Calculations on iodine substituting for tellurium (site 2 of 2) in Ba2GeSe2Te2 (space group P21/m, #11) (1 in 8) with DFT (PBEsol) yield a ΔE_sub of -0.59 eV.

Calculations on the neutral niobium self-interstitial in ilmenite LN (40-atom cell, from the pure elements) with WC (remark: doubtful: it includes the strain energy of another functional's geometry) yield a ΔE_f of 1.84 eV.